First-principles data

Within r2SCAN+rVV10, the ligand transfer O* + BBr3 → O-BBr2* + Br*, which hands Br to a top Zn atom (originally bonded to 3 O) on clean w-ZnO(10-10) (1.34 nm² cell) is found to have a length of the new Br-Zn bond in the product of 2.45 Å and a length of the new B-O bond in the product of 1.32 Å.